DFT results

| formula | space group | case | functional | result |
|---|---|---|---|---|
| Sc8SnP6 | #148 | pressurized to 1.5 GPa | PBEsol | elastic constant C33 60.47 GPa; elastic constant C44 60.01 GPa; Poisson's ratio (Hill average) 0.296; longitudinal speed of sound in a polycrystal 5.340 km/s; transverse speed of sound in a polycrystal 2.872 km/s; elastic Debye temperature 349.7 K |
| Na3CrO4 | #121 | - | PBEsol | reflectance at 589 nm 9.867 %; refractive index at 589 nm 1.916; extinction coefficient at 589 nm 0.016; refractive index at 193 nm 1.831; extinction coefficient at 193 nm 1.327 |